Calculations on ordered CdSe0.2Te0.8 (space group I-4) with GGA-PBEsol yield a formation energy of -0.4 eV/atom. With r²SCAN, we obtain for Pb1 S3 Se1 Sn2 Zn1 (space group Cm) a volume of 26 Å³/atom.